Within r2SCAN+rVV10, P substituting for Se (site 4 of 4) in YSeF (P21/m) (1 in 16) is found to have a net spin moment of the cell of 1 μB and a largest spin moment on one atom of 0.560 μB.
Vanadium replacing indium in thortveitite-type In₂Si₂O₇ (1 in 6) was studied in vdW-DF, where its net spin moment of the cell equals 2 μB and its largest spin moment on one atom equals 1.843 μB.
Zinc replacing copper (Zn_Cu) in trigonal Cu₂PtC₆N₈H₆ (P-3m1, #164) (1 in 6) was studied in LDA+U, where its net spin moment of the cell equals 0.950 μB and its largest spin moment on one atom equals 0.112 μB.
Se substituting for As in Sr3As2 (C2/m) (1 in 14) was studied in r²SCAN (remark: doubtful), where its net spin moment of the cell equals 0.242 μB and its largest spin moment on one atom equals 0.006 μB.